Task: estimate the HSE06 hybrid DFT result for the (110) surface of BeCN2 (space group I-42d) (13.6 Å film).
Answer: mean distance to the nearest neighbour 1.330 Å, distance between the film's outermost nuclei 12.08 Å and shortest distance between two atoms 1.175 Å

Task: estimate the HSE06 hybrid DFT result for Hg substituting for Al in β1-Cu3Al (space group Fm-3m) (1 in 8).
Answer: density of states within about 0.4 eV of the Fermi level 0.218 states/eV per atom

Q: What does HSEsol give for the ZrRuIrAl (110) surface (space group F-43m) (6.6 Å thin film)?
A: The theoretical band gap is 0.00 eV.

Q: What does HSE06 hybrid DFT give for a neutral Y interstitial in Y4SnBi2 (space group I-42d) (28-atom cell, from the pure elements) (remark: doubtful: it includes the strain energy of another functional's geometry)?
A: The formation energy is 3.24 eV.